Simulation summary

We ran PBEsol on RuIrGa2 (space group P4/mmm, no. 123) and found that its volume is 13.5 Å³/atom.
When VAu3 (space group R-3m) is calculated with PBEsol, the lattice constant a is 5.731 Å, the lattice constant c is 7.001 Å, the density is 16.05 g/cm³, the mean distance to the nearest neighbour is 2.861 Å and the mean distance from V to its 12 nearest neighbours is 2.863 Å.